{"formula": "YTaO4 (yttrium orthotantalate)", "sg": "No. 115", "case": "P = 6 GPa", "xc": "GGA-PBEsol", "remark": "doubtful", "electron effective mass [electron masses]": 0.64}